First-principles data

Crystal, Symmetry, Case, Theory, Remark, Electron affinity [eV]
AlGaTe2, "P3m1, no. 156", "isolated sheet, layer number N = 1", PBE+D3, doubtful, 3.3
cubic Na3SbSe4, I-43m, "(001) surface, 11.1 Å film", DFT-PBEsol, -, 4.5
SO6I2, "C2/c, no. 15", "isolated sheet, 2-layer slab", r2SCAN+D4, -, 5.3
GaLiAsI (11-20) surface, "R3m, no. 160", 6.2 Å thick layer, PBE+D3, -, 4.1
1T-hafnium diselenide, -, "isolated sheet, 4-layer slab", HSE06@PBE, -, 4.7
AlGa3As4 (010) surface, "Cm, no. 8", 4.1 Å thick layer, HSE06@PBE, -, 3.4
Sn3S2Se4, "Cm, no. 8", "isolated sheet, 2-layer slab", HSE06@PBE, doubtful, 5.3
Pt4SeS7, -, "neutral V_Pt defect (next to 6 S) in a sheet, periodic cell with 36 atoms", DFT-PBEsol, doubtful, 5.9